DFT results

| crystal | symmetry | system | method | remark | E_surf [J/m2] |
|---|---|---|---|---|---|
| monoclinic Mg2Sn2AsP3(310) surface | C2, #5 | - | r²SCAN+rVV10 | may be polar | 1.0 |
| La5Si4 | P41212 | (112) surface | r2SCAN meta-GGA | - | 1.0 |
| hexagonal HfZr3(10-13) surface | P63/mmc, #194 | - | r2SCAN meta-GGA | - | 1.9 |
| GeTe2 | I4/mcm | (112) surface | r²SCAN+rVV10 | perhaps lowered by a distortion | 0.1 |
| orthorhombic Ba2CdSb2(001) surface | Cmc21, #36 | - | r²SCAN+rVV10 | may be polar | 0.6 |
| A15 V3As | Pm-3n | (310) surface | r2SCAN meta-GGA | - | 2.5 |
| rhombohedral Ta6C3N(10-17) surface | R3, #146 | - | r2SCAN meta-GGA | - | 3.1 |
| orthorhombic Ta3Nb13(101) surface | Amm2, #38 | - | r2SCAN meta-GGA | - | 2.6 |